Calculated properties

P63/mmc Ti3Al(10-10) on C2/m Al2O3(100) by r2SCAN+rVV10 → shortest distance across 2.07 Å, interface dipole 0.27 eV
Fm-3m DyH2(111) on F-43m CdSe(110) by r2SCAN+rVV10 → shortest distance across 2.24 Å, interface dipole -1.39 eV
tetragonal Zn₃P₂(001)/cubic InP(100) junction by r2SCAN+rVV10 → shortest distance across 2.17 Å
bcc Cr(110)/tetragonal AlInP₂(100) [zincblende (110)] junction by r2SCAN+rVV10 → shortest distance across 2.38 Å, interface dipole 0.77 eV
H-phase Ti₂AlN(0001)/rhombohedral CaCN₂(011̄2) junction by r2SCAN+rVV10 → shortest distance across 2.10 Å, interface dipole 2.68 eV
I4/m Hf5Te4(110) on P21/m HfS3(001) by r2SCAN+rVV10 → shortest distance across 2.49 Å, interface dipole -1.16 eV
rhombohedral SrSn₂As₂(0001)/cubic ZnS(110) junction by r2SCAN+rVV10 → shortest distance across 2.77 Å, interface dipole -0.77 eV
tetragonal MgF₂(100)/trigonal SiO₂(011̄1) junction by r2SCAN+rVV10 → shortest distance across 1.62 Å
hexagonal TaB₂(101̄2)/cubic PbTiO₃(100) junction by r2SCAN+rVV10 → shortest distance across 1.98 Å, interface dipole 0.03 eV
orthorhombic Mo₂C(101)/rhombohedral RbHoO₂(0001) junction by r2SCAN+rVV10 → shortest distance across 3.46 Å, interface dipole 2.93 eV
orthorhombic Ag₃Sn(100)/SiC(111)B [F4̄3m] junction by r2SCAN+rVV10 → shortest distance across 2.22 Å, interface dipole -1.30 eV
cubic Laves phase HfMo₂(111)/hexagonal BeO(0001)A junction by r2SCAN+rVV10 → shortest distance across 2.28 Å, interface dipole 0.94 eV